- gaseous ZnEt2(NH3), name: amminediethylzinc: ωB97X-D3(BJ) Hirshfeld atomic charge of Zn 0.41 e, Hirshfeld charge on each ethyl group -0.29 e, net Hirshfeld charge on coordinated NH₃ 0.17 e
- gaseous Zn(tBu)2, name: bis(tert-butyl)zinc: ωB97X-D3(BJ) Hirshfeld atomic charge of Zn 0.49 e, Hirshfeld charge on each tert-butyl ligand -0.24 e
- gaseous ZnCl(acac), name: (acetylacetonato)chlorozinc: ωB97X-D3(BJ) Hirshfeld atomic charge of Zn 0.55 e, Hirshfeld atomic charge of Cl -0.34 e, Hirshfeld charge of the acetylacetonate ligand -0.21 e
- gaseous ZnEt2(NHMe2)⁺, doublet, cation of: (dimethylamine)diethylzinc: ωB97X-D3(BJ) Hirshfeld atomic charge of Zn 0.53 e, least positive Hirshfeld charge on one ethyl ligand -0.09 e, most positive Hirshfeld charge on one ethyl ligand 0.17 e, Hirshfeld charge on the dimethylamine ligand 0.39 e, Hirshfeld atomic spin population of zinc 0.12, lowest Hirshfeld spin population on one ethyl ligand 0.14
- gaseous ZnH(iPr)⁺, doublet, cation of: hydrido(isopropyl)zinc: ωB97X-D3(BJ) Hirshfeld atomic charge of Zn 0.64 e, Hirshfeld charge of the lone H atom attached to the central Zn atom -0.05 e, q_Hirshfeld(iPr) 0.41 e, Hirshfeld atomic spin population of zinc 0.16, Hirshfeld spin density on the terminal H of the central Zn atom 0.09, Hirshfeld spin population on the isopropyl ligand 0.75
- gaseous Zn(NHtBu), name: (tert-butylamido)zinc: ωB97X-D3(BJ) Hirshfeld atomic charge of Zn 0.26 e, Hirshfeld charge on the tert-butylamido ligand -0.26 e, Hirshfeld atomic spin population of zinc 0.82, Hirshfeld spin population on the tert-butylamido ligand 0.18
- gaseous ZnH(SMe), name: hydrido(methanethiolato)zinc: ωB97X-D3(BJ) Hirshfeld atomic charge of Zn 0.41 e, Hirshfeld charge of the lone H atom attached to the central Zn atom -0.16 e, Hirshfeld charge on the methanethiolato ligand -0.25 e
- gaseous Zn(OSiMe3), name: (trimethylsiloxo)zinc: ωB97X-D3(BJ) Hirshfeld atomic charge of Zn 0.38 e, Hirshfeld charge on the trimethylsiloxo ligand -0.38 e, Hirshfeld atomic spin population of zinc 0.89, Hirshfeld spin population on the trimethylsiloxo ligand 0.11